DFT results

crystal  space group  system  method  remark  net magnetic moment μ [μ_B/atom]  experimental value
NaFe2Sb2  I4/mmm  +1.6% uniaxial strain along [100]  GGA-PBEsol  -  0.8  -
IrF4  Fdd2  +1% biaxial strain in the (100) plane, other dimensions held  r²SCAN  -  0.2  -
AlFe3  Fm-3m  -1% biaxial strain in the (111) plane  DFT-LDA  -  0.8  unstrained AlFe3 (Fm-3m): saturation moment per atom 1.3 μB
AlC3Cr2Ta2  P6_3/mmc  +0.5% biaxial strain in the (0001) plane  r²SCAN  -  0.4  -
CrRuSb2  Pmc2_1  -  v2-sregTM  -  0.7  -
AuFe  R-3m  -  rSCAN  -  1.5  -
RuCu5Al4  P3m1  -  HSE  -  0.1  -
MnAl2Pb  P63/mmc  -  r2SCAN-L  doubtful  0.3  -
CoNi16Ru  C2/m  on the lattice of CoRuCu16  r²SCAN  -  0.9  -
As2Co2Lu  I4/mmm  -  HSE03  -  0.4  -
CoFe2  P-3m1  +1.2% biaxial strain in the (0001) plane  r²SCAN  -  2.5  -
MnMoIr6  P-6m2  spins parallel  DFT-LDA  -  0.3  -